Within HSE06, interstitial O near the a-SiO<sub>2</sub>/a-InGaZnO<sub>4</sub> interface (1.2 Å into the amorphous InGaZnO4 from interface 1, bonded to 1 In + 1 O at charge +2, bonded to 2 Ga + 1 In at charge -2) (remark: one site in one model; a metastable level; the glass itself may hold the carrier; the defect moves or rebonds away from this site; this method missed its lab check) is found to have an E<sub>t</sub> − E<sub>v</sub> (0/-1), a-InGaZnO<sub>4</sub> of 2.38 eV, an energy from the 0/-1 transition level up to the amorphous InGaZnO<sub>4</sub> CBM of 0.24 eV, an E<sub>t</sub> − E<sub>v</sub> (0/-1), a-SiO<sub>2</sub> of 2.75 eV and an energy from the 0/-1 transition level up to the amorphous SiO<sub>2</sub> CBM of 4.72 eV.
Within HISS, defect complex of an oxygen vacancy and an added sulfur atom near the a-Al<sub>2</sub>O<sub>3</sub>/a-InGaZnO<sub>4</sub> heterointerface (within non-crystalline InGaZnO<sub>4</sub>, 2.4 Å from interface no. 1) (remark: one site in one model; the passivant doesn't stay bonded at the defect; includes a wider rearrangement of the stack; an unsure charge correction; the same calculation in HSE06 missed its lab check) is found to have an E<sub>t</sub> − E<sub>v</sub> (+6/0), a-InGaZnO<sub>4</sub> of 2.46 eV.